First-principles data

Compound; Space group; System; Functional; Remark; Formation energy [eV]
CaW2B6; Immm; neutral Ca-on-W antisite, 27-atom cell, from the pure elements; PBEsol; -; 3.6
AlPd4Ti3; No. 51; neutral vacancy on the Al sublattice, 32-atom cell, μi = μi(pure element); SevenNet-l3i5 (machine-learned potential); -; 2.0
CsCdVCl6; P312; neutral Cl interstitial, 27-atom cell, from the pure elements; r2SCAN; doubtful: the cells may be in different spin or electronic states, so their differences needn't come from the stated change; -0.5
AuAgTe4; P2/c; neutral Ag-on-Au antisite, 24-atom cell, from the pure elements; PBEsol+D3(BJ); doubtful: it includes the strain energy of another functional's geometry; 0.3
Ni3La2MgSb4; No. 115; neutral vacancy on the Sb sublattice (site 1 of 3), 30-atom cell, μi = μi(pure element); PBEsol; -; 1.6
GeSi3; No. 157; neutral vacancy on the Ge sublattice (site 1 of 2), silicon-rich, 72 atoms/cell; PBEsol; doubtful; 3.2
BiZnTi6; No. 200; neutral antisite Zn on the Bi sublattice, 32-atom cell, μi = μi(pure element); PBEsol; -; -0.1
InPt2Sc2; No. 127; neutral antisite In on the Sc sublattice, 30-atom cell, μi = μi(pure element); HSE06; doubtful: it includes the strain energy of another functional's geometry; 1.6
Ga8P6AsSb; No. 38; neutral vacancy on the P sublattice (site 3 of 3), 32-atom cell, μi = μi(pure element); HSE06; doubtful: it includes the strain energy of another functional's geometry; 3.9
In4AsSb3; No. 6; neutral antisite Sb on the In sublattice (site 1 of 4), 32-atom cell, μi = μi(pure element); LDA; doubtful: it includes the strain energy of another functional's geometry; 1.2
Zn3Al2Te6; R3; neutral Zn interstitial, 33-atom cell, from the pure elements; TM; doubtful: it includes the strain energy of another functional's geometry; 1.2
Ga3Pd2Sr; No. 191; neutral vacancy on the Sr sublattice, 36-atom cell, μi = μi(pure element); r2SCAN+SOC; doubtful: it includes the strain energy of another functional's geometry; 3.3
Au14MnGe; No. 38; neutral Mn self-interstitial, 32-atom cell, μi = μi(pure element); r2SCAN; -; 0.9
Ti2ZrHf3N6; No. 123; neutral antisite Zr on the Ti sublattice, 48-atom cell, μi = μi(pure element); r2SCAN; -; 0.0
GaAuTi4C2; No. 187; neutral vacancy on the C sublattice, 32-atom cell, μi = μi(pure element); r2SCAN; -; 3.1
PtSn2TiSe8; No. 1; neutral vacancy on the Se sublattice (site 7 of 8), 24-atom cell, μi = μi(pure element); PET-OMAD-S (machine-learned potential); doubtful: it includes the strain energy of another functional's geometry; 1.7
InHg2RbTe4; No. 23; neutral vacancy on the Rb sublattice, 32-atom cell, μi = μi(pure element); PBEsol; -; 3.5
Nb2MoRu; Fm-3m; neutral Ru vacancy, 32-atom cell, from the pure elements; LDA; doubtful: it includes the strain energy of another functional's geometry; 3.0
PtTa2Se6; -; neutral Se vacancy (site 1 of 3) in a sheet, 27-atom cell, from the pure elements; PET-OMat-S (machine-learned potential); -; 2.4
AlGa6As7; No. 146; neutral vacancy on the Ga sublattice (site 2 of 2), 42-atom cell, μi = μi(pure element); r2SCAN; doubtful; 3.7
Co2RuMgC; No. 123; neutral vacancy on the Mg sublattice, 30-atom cell, μi = μi(pure element); r2SCAN; doubtful: it includes the strain energy of another functional's geometry; 2.8
CuLa3N3; No. 123; neutral vacancy on the La sublattice (6-fold site), 28-atom cell, μi = μi(pure element); r2SCAN+SOC; -; 4.9
ZnIrY; No. 63; neutral antisite Zn on the Ir sublattice, 36-atom cell, μi = μi(pure element); PBEsol; -; 0.7
Ga6LaCa2; No. 162; neutral vacancy on the Ca sublattice, 54-atom cell, μi = μi(pure element); HSE06; doubtful: it includes the strain energy of another functional's geometry; 3.3